Simulation summary

NaAgGa2S4 (space group I-4)
functional: r2SCAN
Na-site V_zz: 0.97 ×10²¹ V/m²
η of the EFG at Na: 0.00
Na quadrupolar coupling constant C_Q (absolute value): 2.45 MHz
frequency of the uppermost Na NQR line: 1.22 MHz
Ag-site V_zz: 8.00 ×10²¹ V/m²
η of the EFG at Ag: 0.00

Sr2MgPt4Al3 (space group P-4m2)
functional: r2SCAN
Sr-site V_zz: -1.84 ×10²¹ V/m²
η of the EFG at Sr: 0.97
Sr quadrupolar coupling constant C_Q (absolute value): 13.6 MHz
frequency of the uppermost Sr NQR line: 2.08 MHz
Mg-site V_zz: 1.09 ×10²¹ V/m²
η of the EFG at Mg: 0.00

Y4BTe3 (space group Cmmm)
functional: r2SCAN+rVV10
B-site V_zz: -0.10 ×10²¹ V/m²
η of the EFG at B: 0.74
B quadrupolar coupling constant C_Q (absolute value): 0.100 MHz
frequency of the uppermost B NQR line: 0.055 MHz

Ag2AuAsTe4 (space group P2/m, #10)
functional: r2SCAN+rVV10
As-site V_zz: 1.10 ×10²¹ V/m²
η of the EFG at As: 0.29
As quadrupolar coupling constant C_Q (absolute value): 8.24 MHz
frequency of the uppermost As NQR line: 4.17 MHz

Cs2LiTbCl6 (space group Fm-3m)
functional: r2SCAN+rVV10
Cs-site V_zz: 0.00 ×10²¹ V/m²
Li-site V_zz: 0.00 ×10²¹ V/m²
Tb-site V_zz: 0.00 ×10²¹ V/m²
Cl-site V_zz: 3.95 ×10²¹ V/m²
η of the EFG at Cl: 0.00
Cl quadrupolar coupling constant C_Q (absolute value): 7.80 MHz

MnRhSe2 (space group Pmm2, #25)
functional: r2SCAN+rVV10
Mn-site V_zz: 2.29 ×10²¹ V/m²
η of the EFG at Mn: 0.59
Mn quadrupolar coupling constant C_Q (absolute value): 18.3 MHz
frequency of the uppermost Mn NQR line: 5.18 MHz
Rh-site V_zz: 5.10 ×10²¹ V/m²
η of the EFG at Rh: 0.20

CsHg2AuBr8 (space group P-1)
functional: r2SCAN+rVV10
Cs-site V_zz: -10.2 ×10²¹ V/m²
η of the EFG at Cs: 0.87
Cs quadrupolar coupling constant C_Q (absolute value): 0.842 MHz
frequency of the uppermost Cs NQR line: 0.166 MHz

VP2O7 (space group P21/c, #14)
functional: r2SCAN+U
V-site V_zz: 6.77 ×10²¹ V/m²
η of the EFG at V: 0.04
V quadrupolar coupling constant C_Q (absolute value): 8.51 MHz
frequency of the uppermost V NQR line: 1.82 MHz